Simulation summary

single B-for-Ni substitution 0.1 Å under the mixed Ni–Si termination of NiSi(010), lattice parameters b < a < c by rev-vdW-DF2 => B height above the topmost atoms of the clean surface -0.70 Å, off-site displacement of B 0.72 Å, shortest B–Si distance 2.03 Å, shortest B–Ni distance 2.15 Å, net Bader charge of B -1.18 e, largest atomic displacement in the host lattice 0.51 Å